First-principles data

Hf2Os3IrZn2 (Pn-3m) / r²SCAN / theoretical electronic band gap: 0.0 eV
orthorhombic GaLiGe2N4 (Pmn21, #31) / HSE / theoretical electronic band gap: 3.6 eV
LiZnGaSi3AsSe (R-3m) / HSE / theoretical electronic band gap: 0.8 eV
tetragonal In2TlKTeSe3 (P4/mbm, #127) / HSE / theoretical electronic band gap: 1.6 eV
rhombohedral HgSiF6 (R-3, #148) / DD-r2SCANH with spin-orbit coupling / theoretical electronic band gap: 8.3 eV
cubic Tc3Ti (Fm-3m, #225) / r²SCAN / theoretical electronic band gap: 0.0 eV
rhombohedral W15O50P2 (R-3, #148) / r²SCAN / theoretical electronic band gap: 2.5 eV
monoclinic TiGaAcSrO6 (P21/m, #11) / PBE0 / theoretical electronic band gap: 5.7 eV
triclinic Al4AgCs3O8 (P-1, #2) / DD-RSH-CAM with spin-orbit coupling / theoretical electronic band gap: 6.6 eV
monoclinic Zn4InO8N (P21, #4) / r2SCAN+rVV10 / theoretical electronic band gap: 1.1 eV
orthorhombic BiCoSb2 (Immm, #71) / HSE / theoretical electronic band gap: 0.2 eV
trigonal AlZnLuC2 (P3m1, #156) / HSE / theoretical electronic band gap: 1.0 eV
Zr3Mo3SiC5 (R3m) / r²SCAN / theoretical electronic band gap: 0.0 eV
tetragonal In4Ta4O3CN2F16 (P4mm, #99), spin-paired calculation / HSE / theoretical electronic band gap: 4.1 eV
orthorhombic GeTe (Cmc21, #36) / r2SCAN+D4 / theoretical electronic band gap: 0.8 eV [observed: GeTe (amorphous): optical gap = 0.5 eV (300 K, photon energy where absorption coefficient is 100 cm-1, optical absorption)]
orthorhombic GaLa2SbO7 (Imma, #74) / HSE / theoretical electronic band gap: 3.9 eV
monoclinic Ti3ZnO7 (Cc, #9) / HSEsol / theoretical electronic band gap: 4.0 eV
tetragonal GaHg2RbO4 (P42/n, #86) / r2SCANh / theoretical electronic band gap: 3.2 eV
trigonal HfGaN2 (P3m1, #156) / r2SCAN+rVV10 / theoretical electronic band gap: 0.0 eV
hexagonal Nb2AsSe (P-6m2, #187) / r2SCAN+rVV10 / theoretical electronic band gap: 0.0 eV
monoclinic ordered KTl2LaSe0.25S2.75 (Pm, #6) / HSE / theoretical electronic band gap: 2.2 eV
Mn3Co (Immm) / r²SCAN / theoretical electronic band gap: 0.0 eV
tetragonal LaSb2Te5 (P4/nmm, #129) / optB86b-vdW / theoretical electronic band gap: 0.0 eV
triclinic ZnCd2BeAs8 (P-1, #2) / r2SCAN+rVV10 / theoretical electronic band gap: 0.5 eV